Calculated properties

Rb3PuO4(OH)2·H2O in P21/c
functional: r²SCAN
formation energy from the elements: -1.81 eV/atom

TmZnSn₂ in P4/nmm
functional: r²SCAN
formation energy from the elements: -0.44 eV/atom

KCoFe₂Br₈ in P1
functional: r2SCAN+U+rVV10
formation energy from the elements: -0.86 eV/atom

Sr₂UMoO₆ in P2₁/c
functional: r2SCAN+U
formation energy from the elements: -3.13 eV/atom

VMo₂Al in Ama2
functional: r²SCAN
formation energy from the elements: -0.27 eV/atom

Sc2NiCu in P4/mmm
functional: r²SCAN
formation energy from the elements: -0.36 eV/atom

CrZn4 in I4/m
functional: r²SCAN
formation energy from the elements: 0.03 eV/atom

Ni₃Cu in Pmm2
functional: r²SCAN
formation energy from the elements: 0.07 eV/atom